Computed values

| formula | symmetry | system | theory | result |
|---|---|---|---|---|
| TaSiCSn | Pmm2 | cell parameters taken from GeSiCSn | PBE | DOS near E_F (about ±0.2 eV) 0.661 states/eV per atom; mean Fermi velocity ⟨v_F⟩ 2.987 10⁵ m/s |
| kochkarite (PbBi₄Te₇) | - | ε_biax = +0.75% in the (0001) plane | GFN1-xTB (tight binding) | E_strain 0.525 meV/atom; mean in-plane stress σ_∥ (positive = tensile) 0.366 GPa |